Calculated properties

The etch step Cl(g) → Cl (on the site's own Si), with the surface's Si-Si and Si-Si (the named bond) parted, and Si-Cl formed (the first reaction of Cl• near the Si-Si back bond of (*Si)2SiCl2; once the site has reacted with 1 Cl2) on Si(111), with one Cl on each top Si atom (1.15 nm² cell) was studied in HSE06-D3(BJ)//r2SCAN+rVV10 (remark: this method missed its lab check on barriers; an adsorbed atom starts beneath the surface; another bond may react more easily; includes the strain of a crowded layer; its electronic state is in doubt; semilocal DFT tends to lower or remove radicals' barriers), where its reverse barrier equals 2.43 eV.